We ran r²SCAN on HfCa2O4 (Pbca, no. 61) (at a temperature of 600 K) and found that its lattice thermal conductivity (a) is 3.0 W/(m K), its lattice thermal conductivity (b) is 2.8 W/(m K) and its lattice thermal conductivity (c) is 2.6 W/(m K).
When Bi2SmO4Cl (P4/mmm, no. 123) (at a temperature of 300 K) is calculated with r²SCAN, the lattice thermal conductivity (a) is 8.9 W/(m K), the lattice thermal conductivity (b) is 8.9 W/(m K) and the lattice thermal conductivity (c) is 1.2 W/(m K).